Calculated properties

a (111)-oriented La$_2$AgSi$_3$ surface (Fmmm) was studied in RPBE, where its ΔE_N (RPBE) equals -0.98 eV.